Simulation summary

GdAg2In [P4/mmm, #123], ordered, space group P4/mmm, 33% unlike pairs
functional: HISS
magnetic moment per atom: 1.80 μB per atom

C4H8N3O4As [P1, #1], at a pressure of 0.5 GPa
functional: DSH
calculated E_g^dir: 6.498 eV

BaSrFeSbO6 [F-43m]
functional: r²SCAN
CBM effective mass: 0.59 m_0

AgS2TaO7 [Cmcm, #63], +0.8% (100) biaxial strain
functional: r2SCAN+D3(BJ)
cell volume per atom: 13.6 Å³ per atom

HfV2C2 [Immm, #71]
functional: MACE-MPA-0 (machine-learned potential)
shear modulus (VRH average): 126.7 GPa
polycrystalline Young's modulus (Hill): 314.0 GPa
ν (Hill average): 0.239
polycrystalline longitudinal elastic wave velocity v_l: 6.630 km s⁻¹
v_t (polycrystal): 3.882 km s⁻¹
Debye temperature Θ_D from the average sound velocity: 559.3 K

Ti2PtAl3 [Cmmm, #65], under +4.5% shear between [100] and [010]
functional: BLYP
density of electronic states g(E) within roughly 0.2 eV on either side of the Fermi level: 0.683 states/eV per atom

NiRu2Cu5 [Pmmm, #47]
functional: PET-OMat-S (machine-learned potential)
shear modulus (VRH average): 66.09 GPa
polycrystalline Young's modulus (Hill): 176.4 GPa
ν (Hill average): 0.335
polycrystalline longitudinal elastic wave velocity v_l: 5.231 km s⁻¹
v_t (polycrystal): 2.606 km s⁻¹
Debye temperature Θ_D from the average sound velocity: 376.7 K

Fe2PtNi3 [R-3m]
functional: MACE-MPA-0 (machine-learned potential)
elastic stiffness constant C44: 60.65 GPa
ν (Hill average): 0.334
polycrystalline longitudinal elastic wave velocity v_l: 5.157 km s⁻¹
v_t (polycrystal): 2.576 km s⁻¹
Debye temperature Θ_D from the average sound velocity: 374.5 K